Formula & Case & Method & Remark & Vacancy-hop activation energy relative to Ta self-diffusion (migration barrier difference minus binding energy) [eV] \\
\hline
Ag atom occupying an Ta site in amorphous Ni$_{50}$Ta$_{50}$ & average over sites & RPBE on r2SCAN geometries & the same calculation in r2SCAN missed its lab check; a learned potential made the glass; only 2 sites gave a value; sites were chosen for an easy hop of the host's atom & -0.26 \\
Au atom occupying an Ta site in amorphous Ni$_{50}$Ta$_{50}$ & average over sites & RPBE on r2SCAN geometries & the same calculation in r2SCAN missed its lab check; a learned potential made the glass; only 2 sites gave a value; sites were chosen for an easy hop of the host's atom & -0.01 \\
Ti atom occupying an Ta site in amorphous Ni$_{50}$Ta$_{50}$ & average over sites & RPBE on r2SCAN geometries & the same calculation in r2SCAN missed its lab check; a learned potential made the glass; only 2 sites gave a value; sites were chosen for an easy hop of the host's atom & -0.19 \\